crystal & case & theory & remark & result \\
\hline
near-interface oxygen vacancy in a-HfO₂/a-In₂O₃ & 6.5 Å into the amorphous In2O3 from interface 1, total charge +1, reaction: H in the O vacancy → the vacancy + H on a nearby anion & HISS & one path at one site in one model; not checked against measurements & forward activation energy 2.15 eV; activation energy of the reverse reaction 1.31 eV; energy of reaction (final minus initial state) 0.84 eV \\
an O vacancy near the interface of amorphous HfO2 on amorphous In3GaZn2O8 & 2.8 Å into the amorphous In3GaZn2O8 from interface 2, total charge +2, reaction: H in the O vacancy + H on a nearby anion → the vacancy + H2 & HISS & one path at one site in one model; the reactants have a lower arrangement; not checked against measurements & forward activation energy 0.71 eV; energy of reaction (final minus initial state) 0.56 eV \\
Si dangling bond with two Si and one O back bonds near the interface of Si(001) with a HfO₂/SiO₂ stack & 0.6 Å into the Si from interface 1, the upper (001) face of Si against SiO2, total charge 0, reaction: Si• + H2O → Si-OH + H & DFT-r2SCAN & one path at one site in one model; the released atom ends up bonded, not free; an end point may not be fully relaxed; not checked against measurements & forward activation energy 2.00 eV; activation energy of the reverse reaction 0.67 eV; energy of reaction (final minus initial state) 1.32 eV \\
regular O site near the interface between amorphous InGaZn₄O₇ and amorphous Al₂O₃ on top of it & 5.1 Å into the amorphous Al2O3 from interface 2, total charge +1, reaction: O-H → H on another O, sought towards the channel's middle & HISS & one path at one site in one model; not checked against measurements & forward activation energy 1.69 eV \\
Si dangling bond back-bonded to two N and one O near the Si₄O₅N₂/Si(001) interface & 4.1 Å into the amorphous Si4O5N2 from interface 1, total charge 0, reaction: Si-H + HF → Si-F + H2 & RPBE & one path at one site in one model; an end point may not be fully relaxed; more than one step, with one saddle converged; not checked against measurements & forward activation energy 1.04 eV \\
an O vacancy near the interface of amorphous HfO2 on amorphous SiO2 & 5.5 Å into the amorphous HfO2 from interface 1, total charge 0, reaction: the O vacancy + H2 → 2 H on its cations & r2SCAN+rVV10 & one path at one site in one model; not checked against measurements & forward activation energy 0.07 eV; activation energy of the reverse reaction 2.26 eV; energy of reaction (final minus initial state) -2.19 eV \\
Ge dangling bond backed by two Si and one Ge near the interface of SiO₂ on relaxed Si₀.₇₅Ge₀.₂₅(001) & 1.4 Å into the Si0.75Ge0.25 from interface 1, total charge 0, reaction: Ge• + H2 → Ge-H + H & r2SCAN+rVV10 & one path at one site in one model; the released atom ends up bonded, not free; the reactants have a lower arrangement; the same calculation in HSE06 missed its lab check & forward activation energy 1.25 eV; energy of reaction (final minus initial state) 0.39 eV \\
regular O site near the interface between amorphous InGaZnO₄ and amorphous HfO₂ on top of it & 2.7 Å into the amorphous InGaZnO4 from interface 1, total charge +1, reaction: O-H → H on another O, sought towards the channel's middle & DFT-HSE06 & one path at one site in one model; may include a change elsewhere in the stack; not checked against measurements & forward activation energy 0.77 eV; activation energy of the reverse reaction 0.36 eV; energy of reaction (final minus initial state) 0.41 eV \\
Ga dangling bond back-bonded to three N atoms near the interface of SiO₂ on the polar faces of Al₀.₂₅Ga₀.₇₅N & 0.6 Å into the Al0.25Ga0.75N from interface 1, the metal face, (0001), of Al0.25Ga0.75N against SiO2, total charge +1, reaction: Ga-H + H on an anion → bare Ga + H2 & HISS & one path at one site in one model; the reactants have a lower arrangement; not checked against measurements & forward activation energy 0.45 eV; energy of reaction (final minus initial state) 0.21 eV \\
near-interface oxygen vacancy in a-HfO₂/a-Al₂O₃ & 0.9 Å into the amorphous HfO2 from interface 1, total charge 0, reaction: among the atoms of the O vacancy + H2, a step that breaks Hf-H, Hf-H and Al-H and forms Hf-H, Hf-H and Al-H & DFT-r2SCAN & one path at one site in one model; a more direct path may be much lower; not checked against measurements & forward activation energy 1.81 eV; activation energy of the reverse reaction 1.81 eV \\
Si dangling bond with mixed back-bonding (two O, one Si) near SiO₂-covered Si(111) & 1.4 Å into the amorphous SiO2 from interface 1, total charge +1, reaction: Si-H + H on an anion → bare Si + H2 & DFT-r2SCAN & one path at one site in one model; the reactants have a lower arrangement; the same calculation in HSE06 missed its lab check & forward activation energy 0.61 eV; energy of reaction (final minus initial state) 0.10 eV \\
O vacancy near the interface of amorphous Al₂O₃ on bixbyite In₂O₃(001) & 0.1 Å into the bixbyite In2O3 from interface 2, total charge +1, reaction: H in the O vacancy → the vacancy + H on a nearby anion & HISS & one path at one site in one model; may include a change elsewhere in the stack; not checked against measurements & forward activation energy 1.67 eV; activation energy of the reverse reaction 2.13 eV; energy of reaction (final minus initial state) -0.46 eV \\
vacant N site near the interface of Si₃N₄ on both polar faces of GaN & 3.4 Å into the amorphous Si3N4 from interface 1, the Ga face, (0001), of GaN against Si3N4, total charge +1, reaction: the N vacancy + H2 → 2 H on its cations & DFT-r2SCAN & one path at one site in one model; not checked against measurements & forward activation energy 0.74 eV; activation energy of the reverse reaction 1.65 eV; energy of reaction (final minus initial state) -0.91 eV \\
oxygen vacancy (V_O) in the vicinity of the Al₂O₃/GaN(0001) interface & 2.7 Å into the amorphous Al2O3 from interface 1, the Ga face, (0001), of GaN against Al2O3, total charge +1, reaction: H in the O vacancy → the vacancy + H on a nearby anion & HISS & one path at one site in one model; not checked against measurements & forward activation energy 2.34 eV; activation energy of the reverse reaction 0.79 eV; energy of reaction (final minus initial state) 1.55 eV \\
regular Zn-O bond near the a-Al₂O₃/a-InGa₃Zn₂O₈ interface & 0.5 Å into the amorphous InGa3Zn2O8 from interface 2, total charge 0, reaction: Zn-O + H2 → Zn-H + H-O & HISS & one path at one site in one model; the H2 is bound to the site; the start is hardly a minimum; not checked against measurements & forward activation energy 0.03 eV; energy of reaction (final minus initial state) -0.25 eV \\
silicon dangling bond with two Si neighbors and one O neighbor, near the interface between Si(001) and HfO₂ & 0.4 Å into the Si from interface 1, the upper (001) face of Si against HfO2, total charge 0, reaction: Si• + H2 → Si-H + H & DFT-HSE06 & one path at one site in one model; the released atom ends up bonded, not free; an end point may not be fully relaxed; more than one step, with one saddle converged; this method missed its lab check & forward activation energy 0.76 eV \\
ordinary bond between two As atoms in the near-interface region of Al₂O₃ on (001)-oriented, As-terminated In₀.₅Ga₀.₅As & 1.2 Å into the In0.5Ga0.5As from interface 1, the upper As-terminated (001) face of In0.5Ga0.5As against Al2O3, total charge +1, reaction: among the atoms of As-H-As, a step that breaks As-As and As-H and forms As-As, O-H and Al-O & DFT-r2SCAN & one path at one site in one model; a more direct path may be much lower; more than one step, with one saddle converged; not checked against measurements & forward activation energy 2.33 eV \\
•C≡Si_3 centre near the polar-face 4H-SiC/SiO₂ interface & 0.8 Å into the 4H-SiC from interface 2, the C face, (000-1), of 4H-SiC against SiO2, total charge 0, reaction: C• + NH3 → C-NH2 + H & DFT-HSE06 & one path at one site in one model; not checked against measurements & forward activation energy 3.43 eV; activation energy of the reverse reaction 1.09 eV; energy of reaction (final minus initial state) 2.33 eV \\
a Ga dangling bond (backed by three N) near the interface of SiO2 on the polar faces of GaN & 0.7 Å into the GaN from interface 1, the Ga face, (0001), of GaN against SiO2, total charge 0, reaction: Ga• + H2O → Ga-OH + H & DFT-HSE06 & one path at one site in one model; the released atom ends up bonded, not free; an end point may not be fully relaxed; may include a change elsewhere in the stack; not checked against measurements & forward activation energy 1.78 eV \\
a Ge dangling bond (backed by three Ge) near the interface of GeO2 on Ge(001) & 1.5 Å into the Ge from interface 2, total charge 0, reaction: Ge-H → bare Ge + H on a nearby anion & HISS & one path at one site in one model; not checked against measurements & forward activation energy 0.87 eV; activation energy of the reverse reaction 0.25 eV; energy of reaction (final minus initial state) 0.63 eV \\
a regular In-O bond near the interface of amorphous Al2O3 on amorphous In3GaZn2O8 & 1.7 Å into the amorphous In3GaZn2O8 from interface 1, total charge 0, reaction: among the atoms of In-O + HF, a step that breaks In-O, Zn-O, O-Al and O-H and forms Ga-F, In-O, In-O and O-H & RPBE & one path at one site in one model; a more direct path may be much lower; not checked against measurements & forward activation energy 1.00 eV; activation energy of the reverse reaction 1.67 eV \\
a regular O atom near the interface of amorphous Al2O3 on amorphous InGaZnO4 & 0.7 Å into the amorphous InGaZnO4 from interface 2, total charge +1, reaction: O-H → H on another O, sought towards the channel's middle & DFT-r2SCAN & one path at one site in one model; not checked against measurements & forward activation energy 0.25 eV \\
O vacancy near the interface of SiO2 on relaxed Si0.25Ge0.75(001) & 0.1 Å into the Si0.25Ge0.75 from interface 1, total charge 0, reaction: Si-Si + H2 → Si-H + H-Si & DFT-HSE06 & one path at one site in one model; the reactants have a lower arrangement; not checked against measurements & forward activation energy 1.60 eV; energy of reaction (final minus initial state) -0.14 eV \\
Si dangling bond bonded to two Si atoms and one Ge atom near the interface of a HfO₂/SiO₂ gate stack on strained Si₀.₇₅Ge₀.₂₅(001), Si₀.₇₅Ge₀.₂₅ at the in-plane lattice constant of Si & 0.4 Å into the Si0.75Ge0.25 from interface 1, the upper (001) face of Si0.75Ge0.25 against SiO2, total charge 0, reaction: Si• + H2 → Si-H + H & r2SCAN+rVV10 & one path at one site in one model; the released atom ends up bonded, not free; a higher saddle may be missing; the same calculation in HSE06 missed its lab check & forward activation energy 1.40 eV \\
an N dangling bond (backed by two Si) near the interface of Si3N4 on Si(001) & 0.5 Å into the amorphous Si3N4 from interface 2, total charge 0, reaction: N• + H2 → N-H + H & RPBE & one path at one site in one model; the released atom ends up bonded, not free; a carrier stays in the bands, so the reacting atoms have another charge; not checked against measurements & forward activation energy 0.29 eV; activation energy of the reverse reaction 1.50 eV; energy of reaction (final minus initial state) -1.22 eV \\
a regular Al-O bond near the interface of orthorhombic Hf0.5Zr0.5O2(100) on amorphous Al2O3 & 1.1 Å into the amorphous Al2O3 from interface 1, total charge 0, reaction: Al-O + H2 → Al-H + H-O & DFT-r2SCAN & one path at one site in one model; an end point may not be fully relaxed; not checked against measurements & forward activation energy 0.71 eV; activation energy of the reverse reaction 0.39 eV; energy of reaction (final minus initial state) 0.32 eV \\
O-vacancy defect near the Hf₀.₅Zr₀.₅O₂(100) (orthorhombic)/SiO₂ (amorphous) interface & 0.6 Å into the amorphous SiO2 from interface 1, total charge +1, reaction: H in the O vacancy → the vacancy + H on a nearby anion & DFT-HSE06 & one path at one site in one model; not checked against measurements & forward activation energy 2.30 eV; activation energy of the reverse reaction 0.41 eV; energy of reaction (final minus initial state) 1.89 eV \\
an O vacancy near the interface of amorphous HfO2 on amorphous InGaZn4O7 & 6.6 Å into the amorphous InGaZn4O7 from interface 2, total charge +1, reaction: H in the O vacancy → the vacancy + H on a nearby anion & DFT-r2SCAN & one path at one site in one model; an end point may not be fully relaxed; the path dips below its start; not checked against measurements & forward activation energy 1.27 eV \\
V_O near the Al₂O₃/4H-SiC(0001) interface & 0.8 Å into the amorphous Al2O3 from interface 1, the Si face, (0001), of 4H-SiC against Al2O3, total charge 0, reaction: the O vacancy + H2 → 2 H on its cations & DFT-r2SCAN & one path at one site in one model; not checked against measurements & forward activation energy 1.00 eV; activation energy of the reverse reaction 1.41 eV; energy of reaction (final minus initial state) -0.41 eV \\
a Si dangling bond (backed by three N) near the interface of Si3N4 on the polar faces of Al0.25Ga0.75N & 5.1 Å into the amorphous Si3N4 from interface 2, the N face, (000-1), of Al0.25Ga0.75N against Si3N4, total charge 0, reaction: Si• + H2 → Si-H + H & RPBE & one path at one site in one model; not checked against measurements & forward activation energy 0.53 eV; activation energy of the reverse reaction 0.05 eV; energy of reaction (final minus initial state) 0.48 eV \\
near-interface oxygen vacancy in a-SiO₂/a-InGaZnO₄ & 1.3 Å into the amorphous SiO2 from interface 2, total charge +1, reaction: among the atoms of Si-H-Si, a step that breaks In-O, Zn-O, Zn-O, O-Si and Si-H and forms In-O, Zn-O, Si-Si and O-H & DFT-HSE06 & one path at one site in one model; a more direct path may be much lower; an end point may not be fully relaxed; more than one step, with one saddle converged; not checked against measurements & forward activation energy 3.29 eV \\
an O vacancy near the interface of Al2O3 on Si(001) & 0.2 Å into the amorphous Al2O3 from interface 1, the upper (001) face of Si against Al2O3, total charge 0, reaction: among the atoms of the O vacancy + H2, a step that breaks Si-Si, Al-O, O-Al, O-Al and H-H and forms Si-H, Si-H, Si-H and Al-H & r2SCAN+rVV10 & one path at one site in one model; a more direct path may be much lower; not checked against measurements & forward activation energy 1.74 eV; activation energy of the reverse reaction 1.19 eV \\